First-principles data

Pt4Se5Te3 (P3m1) was studied in LDA, where its average DOS within approximately ±0.4 eV of the Fermi level equals 0.332 states/eV per atom.
Within PBEsol, HfZrSi3Ge (#8) (lattice parameters set to HfTiSi3Ge values) is found to have an average DOS within approximately ±0.4 eV of the Fermi level of 0.249 states/eV per atom.
TaNbC (P3m1) (+3% uniaxial strain along [0001]) was studied in PBE, where its average DOS within approximately ±0.4 eV of the Fermi level equals 0.362 states/eV per atom, its energy relative to the unstrained structure equals 14.86 meV/atom and its applied uniaxial stress (σ > 0 for tension) equals 11.30 GPa.
ZrMo3Te8 (#6) (at 2 GPa) was studied in rVV10, where its average DOS within approximately ±0.4 eV of the Fermi level equals 0.491 states/eV per atom.
Within r2SCAN, ordered Ta0.5Nb0.5C (#12) (lattice parameters set to TaWC2 values) is found to have an average DOS within approximately ±0.4 eV of the Fermi level of 0.318 states/eV per atom.
Nb6WC2N5 (#156) was studied in LAK, where its average DOS within approximately ±0.4 eV of the Fermi level equals 0.269 states/eV per atom.
Within optB88-vdW, Ta3AlC2 MAX phase ((10-10) in-plane biaxial strain of -0.75%) is found to have an average DOS within approximately ±0.4 eV of the Fermi level of 0.200 states/eV per atom.
TiMn2 (#194) ((0001) in-plane biaxial strain of +1%) was studied in PBEsol, where its average DOS within approximately ±0.4 eV of the Fermi level equals 1.349 states/eV per atom.
Within rSCAN, CoNiSi4 (#141) (uniaxial strain ∥ [110]: -1.6%) is found to have an average DOS within approximately ±0.4 eV of the Fermi level of 0.180 states/eV per atom.
TiRuWN3 (#6) (lattice parameters set to TiTaWN3 values) was studied in r2SCAN+rVV10, where its average DOS within approximately ±0.4 eV of the Fermi level equals 0.416 states/eV per atom.
Within revTPSS, Ca3LaPb8 (#115) is found to have an average DOS within approximately ±0.4 eV of the Fermi level of 0.574 states/eV per atom.
SnCdO2 (#99) (at 2 GPa) was studied in PBEsol (remark: doubtful: the average over energy may be far from the value at the Fermi level itself, and can even change the other way), where its average DOS within approximately ±0.4 eV of the Fermi level equals 0.305 states/eV per atom.
Within r2SCAN, CoNi7Si4 (#164) (at 5 GPa) is found to have an average DOS within approximately ±0.4 eV of the Fermi level of 0.521 states/eV per atom.
Li3V3NbO8 (C2/m) was studied in PBEsol, where its average DOS within approximately ±0.4 eV of the Fermi level equals 0.450 states/eV per atom, its near-EF spin polarization equals 11.74 % and its largest local magnetic moment (spin contribution) equals 1.514 Bohr magnetons.
Within LDA, Pd3NiSi8 (#65) is found to have an average DOS within approximately ±0.4 eV of the Fermi level of 0.318 states/eV per atom.
Within PBE+D3, Sn (Pm-3m) is found to have an average DOS within approximately ±0.4 eV of the Fermi level of 0.575 states/eV per atom.